Computed values

Q: What does r²SCAN+SOC give for electrons in ZnSe2O5 (Pbcn)?
A: The maximum PF/τ at 300 K is 5.8 ×10¹⁰ W/(m K² s), the maximum PF/τ at 600 K is 12 ×10¹⁰ W/(m K² s) and the maximum PF/τ at 900 K is 18 ×10¹⁰ W/(m K² s).

Q: What does HSE06+SOC give for holes in the valence band of Ba2Cu5S6Y (#12)?
A: The maximum PF/τ at 300 K is 5.9 ×10¹⁰ W/(m K² s), the maximum PF/τ at 600 K is 17 ×10¹⁰ W/(m K² s) and the maximum PF/τ at 900 K is 27 ×10¹⁰ W/(m K² s).

Q: What does r²SCAN+SOC give for electron carriers in BaF4Zn (#36)?
A: The maximum PF/τ at 300 K is 3.0 ×10¹⁰ W/(m K² s), the maximum PF/τ at 600 K is 8.4 ×10¹⁰ W/(m K² s) and the maximum PF/τ at 900 K is 15 ×10¹⁰ W/(m K² s).

Task: estimate the r²SCAN+SOC result for holes in the valence band of NiPdSi (#189) (remark: The undoped crystal's own electrons and holes change the coefficient by 10 μV/K or more up to 10²¹ per cm³ at 300 K, up to 10²¹ at 600 K and up to 10²¹ at 900 K, and the second set's often at heavier doping and lower temperature too. Those values hang on the overlap, and on giving electrons and holes the same relaxation time).
Answer: maximum PF/τ at 300 K 2.7 ×10¹⁰ W/(m K² s), maximum PF/τ at 600 K 9.3 ×10¹⁰ W/(m K² s) and maximum PF/τ at 900 K 15 ×10¹⁰ W/(m K² s)

Task: estimate the HSE06+SOC result for holes in the valence band of AgNa3O2 (#72).
Answer: maximum PF/τ at 300 K 6.7 ×10¹⁰ W/(m K² s), maximum PF/τ at 600 K 21 ×10¹⁰ W/(m K² s) and maximum PF/τ at 900 K 33 ×10¹⁰ W/(m K² s)

Q: What does r²SCAN+SOC give for holes in the valence band of Ba2N2Zn (#139) (remark: The undoped crystal's own electrons and holes change the coefficient by 10 μV/K or more up to 10¹⁸ per cm³ at 600 K and up to 10¹⁹ at 900 K, and the second set's often at heavier doping and lower temperature too. Those values, of which some even have their sign reversed, hang on the gap, and on giving electrons and holes the same relaxation time. r2SCAN usually makes a gap too narrow. HSE06 gives these bands a gap of 1.21 eV)?
A: The maximum PF/τ at 300 K is 23 ×10¹⁰ W/(m K² s), the maximum PF/τ at 600 K is 65 ×10¹⁰ W/(m K² s) and the maximum PF/τ at 900 K is 96 ×10¹⁰ W/(m K² s).

Q: What does r²SCAN+SOC give for holes in ZrSe3 (Cmcm) (remark: The undoped crystal's own electrons and holes change the coefficient by 10 μV/K or more up to 10¹⁹ per cm³ at 600 K and up to 10²⁰ at 900 K, and the second set's often at heavier doping and lower temperature too. Those values, of which some even have their sign reversed, hang on the gap, and on giving electrons and holes the same relaxation time. r2SCAN usually makes a gap too narrow. HSE06 gives these bands a gap of 0.91 eV)?
A: The maximum PF/τ at 300 K is 8.6 ×10¹⁰ W/(m K² s), the maximum PF/τ at 600 K is 20 ×10¹⁰ W/(m K² s) and the maximum PF/τ at 900 K is 34 ×10¹⁰ W/(m K² s).

Q: What does HSE06+SOC give for electron carriers in Lu4O12Zr3 (#2)?
A: The maximum PF/τ at 300 K is 6.8 ×10¹⁰ W/(m K² s), the maximum PF/τ at 600 K is 14 ×10¹⁰ W/(m K² s) and the maximum PF/τ at 900 K is 17 ×10¹⁰ W/(m K² s).

Q: What does r²SCAN+SOC give for holes in the valence band of CuPt-ordered AsGa2P?
A: The maximum power factor divided by relaxation time at 300 K with a Seebeck coefficient magnitude of at least 100 μV/K is 6.6 ×10¹⁰ W/(m K² s) and the maximum power factor divided by relaxation time at 600 K with a Seebeck coefficient magnitude of at least 100 μV/K is 30 ×10¹⁰ W/(m K² s).

Task: estimate the r²SCAN+SOC result for electron carriers in delafossite AgLuO2.
Answer: maximum PF/τ at 300 K 3.5 ×10¹⁰ W/(m K² s), maximum PF/τ at 600 K 9.5 ×10¹⁰ W/(m K² s) and maximum PF/τ at 900 K 17 ×10¹⁰ W/(m K² s)

Q: What does r²SCAN+SOC give for holes in the valence band of BaO6WZr (#163)?
A: The maximum PF/τ at 300 K is 8.6 ×10¹⁰ W/(m K² s), the maximum PF/τ at 600 K is 16 ×10¹⁰ W/(m K² s) and the maximum PF/τ at 900 K is 19 ×10¹⁰ W/(m K² s).

Q: What does r²SCAN+SOC give for holes in the valence band of Al3GaP4 (#215)?
A: The maximum PF/τ at 300 K is 20 ×10¹⁰ W/(m K² s), the maximum PF/τ at 600 K is 55 ×10¹⁰ W/(m K² s) and the maximum PF/τ at 900 K is 98 ×10¹⁰ W/(m K² s).